Computed values

Crystal	System	Functional	Remark	Conduction band minimum below the vacuum level [eV]
BiInSeTe2	sheet	LDA	doubtful	5.1
ZnO	sheet	PBEsol	-	3.7